{"compound": "gaseous ZnMe(tBu)⁺", "system": "doublet, cation of: (tert-butyl)(methyl)zinc", "method": "ωB97X-D3(BJ)", "Hirshfeld charge on the Zn atom [e]": 0.61, "Hirshfeld charge on the methyl ligand [e]": -0.03, "Hirshfeld charge on the tert-butyl ligand [e]": 0.42, "Hirshfeld spin population on the Zn atom": 0.12, "Hirshfeld spin population on the methyl ligand": 0.12, "Hirshfeld spin population on the tert-butyl ligand": 0.75}
{"compound": "Si(001)-2x1:H containing one P atom in the subsurface position right below the reaction site", "system": "reaction Si2H6(g) + H* → SiH3* + SiH4(g) (exchange with a surface group; the molecule's Si atom gives one of its own H atoms to the leaving group, and takes the surface's) at a surface Si atom, slab model with a 2.36 nm² lateral cell", "method": "r²SCAN+rVV10", "length of the new Si-Si bond in the product [Å]": 2.34, "length of the new Si-H bond in the product [Å]": 1.49}